Simulation summary

In the lab, La2Se3 (cubic, I-43d) shows a formation enthalpy of -933 kJ/mol (298 K). We ran PET-OMAD-S (machine-learned potential) on lanthanum sesquiselenide (La2Se3) (No. 12) and found that its enthalpy of formation is -1.79 eV atom⁻¹. Experiment gives SiO2 (phase not stated) at ambient pressure a band gap of 9.0 eV (300 K). We ran DFT-PBEsol on pyrite-type silicon dioxide (at 3 GPa) and found that its calculated band-gap energy is 4.52 eV. We ran HSE12s on VRuGe (No. 187) and found that its lowest zone-centre optic mode frequency (negative when imaginary) is 67.07 1/cm. When ordered K0.5Na0.5CdBi (No. 99) (on the lattice of KNaMg2Bi2) is calculated with r2SCAN+SOC, the N(E) within ~0.2 eV of E_F is 0.078 states/eV per atom. We ran MACE-MPA-0 (machine-learned potential) on Ba2CaAl (No. 123) (remark: without LO-TO splitting) and found that its highest Γ-point phonon frequency is 159 1/cm. When ordered Al0.5In0.5N (No. 115) is calculated with AFQMC, the E_coh is 4.739 eV atom⁻¹. When L12 CrPd3 (No. 221) is calculated with HSEsol (remark: not the ground state), the N(E) within ~0.2 eV of E_F is 1.002 states/eV per atom, the spin polarization P close to the Fermi level is 66.66 % and the largest local magnetic moment (spin contribution) is 3.665 μ_B. We ran r2SCAN+rVV10 on La2NiTe (R-3m) and found that its N(E) within ~0.2 eV of E_F is 0.548 states/eV per atom and its average band velocity magnitude at E_F is 2.740 10⁵ m/s. We ran HISS on ordered Sn0.5Ge0.5O (No. 129) (+1% uniaxial strain along [100]) and found that its calculated minimum direct band gap is 2.969 eV. When ordered Mg0.2Cd0.8Se0.6S0.4 (No. 5) is calculated with PBEsol+D3(BJ), the hole effective mass (harmonic mean over directions) is 0.314 m0. When Ga7NP6 (No. 119) is calculated with PET-OMAD-S (machine-learned potential), the cell volume per atom is 18.6 Å³/atom. We ran PBEsol+D3 on ordered Hg0.25Mg0.75Se0.75Te0.25 (No. 156) (-2.4% biaxial strain in the (11-20) plane) (remark: doubtful: this method may have relaxed the cell to another structure than the given one) and found that its calculated band-gap energy is 0.99 eV. When ZnTlAlSe3Te (No. 1) (-1.5% biaxial strain in the (001) plane, other dimensions held) is calculated with hybrid DFT (HSE06) (remark: without LO-TO splitting), the highest Γ-point phonon frequency is 363 1/cm. We ran TM on TiSn3C4 (No. 156) and found that its hole effective mass (harmonic mean over directions) is 0.447 m0. When Zr4S2Se5Te (P3m1) (on the lattice of Sn4S2Se5Te) is calculated with r2SCAN+rVV10 (remark: without LO-TO splitting), the highest Γ-point phonon frequency is 305 1/cm. When TaPd (No. 123) is calculated with hybrid DFT (HSE06), the N(E) within ~0.4 eV of E_F is 0.565 states/eV per atom and the highest Γ-point phonon frequency of the simulation cell is 216.0 1/cm. We ran LDA (VWN) on RbBaHgAs (No. 216) and found that its average electron effective mass is 0.17 m0. When MgSc3Ir2 (No. 123) is calculated with PET-MAD-S 1.6 (machine-learned potential), the enthalpy of formation is -0.79 eV atom⁻¹. We ran DFT (LDA) on ordered Hg0.75Zn0.25Se (No. 121) and found that its cell volume per atom is 26.4 Å³/atom. When TiRh2 (Cmmm) (+1% biaxial strain in the (001) plane) is calculated with hybrid DFT (HSE06), the lowest zone-centre optic mode frequency (negative when imaginary) is 97.26 1/cm. When ZnHfN2 (I-42d) is calculated with DFT (LDA), the hole effective mass (harmonic mean over directions) is 1.357 m0. We ran rev-vdW-DF2 on Sn3Se4Te2 (No. 164) and found that its calculated band-gap energy is 0.00 eV. When PbBrI (No. 11) (-1% biaxial strain in the (100) plane) is calculated with r2SCAN+rVV10, the cell length a is 7.429 angstrom, the unit-cell parameter b is 4.439 angstrom, the lattice constant c is 7.675 angstrom, the ρ_calc is 5.853 g/cm^3, the average nearest-neighbor distance is 3.098 angstrom and the shortest Pb–X distance (X in the first shell) is 3.044 angstrom. When Y2HfN2 (No. 12) is calculated with r2SCAN+D3(BJ), the N(E) within ~0.4 eV of E_F is 0.560 states/eV per atom and the highest Γ-point phonon frequency of the simulation cell is 497.9 1/cm. We ran DFT-PBEsol on NaIn2GaI4 (No. 10) and found that its calculated minimum direct band gap is 1.054 eV. When CoPdSi (No. 216) (on the lattice of IrPdSi) is calculated with DFT-PBEsol, the N(E) within ~0.2 eV of E_F is 0.732 states/eV per atom, the average band velocity magnitude at E_F is 3.834 10⁵ m/s, the largest local magnetic moment (spin contribution) is 0.000 μ_B, the direction-averaged Drude plasma frequency is 4.890 eV and the orientationally averaged ρλ figure of merit is 9.781 10⁻¹⁶ Ω m². We ran PBEsol+DMFT on Mn3Pb (Fm-3m) (on the lattice of Mn3Ge) and found that its largest local d moment surviving at long times in the paramagnet is 2.812 μ_B and its largest instantaneous d-shell magnetic moment is 3.130 μ_B. When VTa2NbC4 (No. 123) is calculated with r2SCAN+rVV10, the N(E) within ~0.2 eV of E_F is 0.428 states/eV per atom. When HfZr2TaN4 (No. 10) is calculated with DFT-PBEsol, the enthalpy of formation is -1.72 eV atom⁻¹. When IrAg5 (No. 65) is calculated with N12, the cell volume per atom is 16.5 Å³/atom. When BiInSb2Se6 (Cm) is calculated with v2-sregTM, the average electron effective mass is 0.24 m0. We ran DFT (r2SCAN) on NaAg2GaCl6 (No. 146) (on the lattice of NaAg2InCl6) (remark: without LO-TO splitting) and found that its highest Γ-point phonon frequency is 270 1/cm.